DFT results

Compound, Space group, System, Theory, Remark, net magnetic moment μ [μ_B/atom]
CrNbN2, P3m1, with the lattice vectors of NbVN2, GGA-PBEsol, -, 0.3
RuCrCl3Br3, R3, -, r²SCAN+rVV10, -, 0.2
WVTe4, -, "free-standing 2D crystal, with the lattice vectors of TaWTe4", r²SCAN+rVV10, -, 0.2
MnCdTe2, R3m, at 0.5 GPa, LDA, not the ground state, 1.2